[HSE06] 3C-SiC [F-43m], interstitial Ru (remark: this charge state isn't settled): distance from the Ru atom to its nearest neighbour, Si (charge +2) = 2.15 Å, distance from the Ru atom to its nearest neighbour, Si (charge +1) = 2.15 Å, distance from the Ru atom to its nearest neighbour, C (charge -1) = 1.99 Å
[r2SCAN] diamond cubic Si [Fd-3m], interstitial Ru: distance from the Ru atom to its nearest neighbour, Si (charge +1) = 2.41 Å, distance from the Ru atom to its nearest neighbour, Si (charge 0) = 2.42 Å